DFT results

In experiments on BaO3Ti (tetragonal, P4mm), the band gap is 3.3 eV. WC gives rhombohedral BaO₃Ti in #160 a computed energy gap of 2.23 eV.

rSCAN gives HfZrN2 in P-6m2 (-3.6% biaxial strain in the (0001) plane, other dimensions held) a computed energy gap of 0.00 eV.